Simulation summary

Crystal & Symmetry & System & Functional & Result \\
\hline
Nb3TaTiMo2 & R3m & 1 + 1 superlattice & HSE & cell volume per atom 16.9 Å³ per atom \\
Zn2C & Fm-3m & - & GGA-PBEsol & GH 82.63 GPa; Young's modulus E in the Hill approximation 209.0 GPa; C11 310.6 GPa; C12 66.73 GPa; C44 63.40 GPa; Voigt-Reuss-Hill Poisson ratio ν_VRH 0.265 \\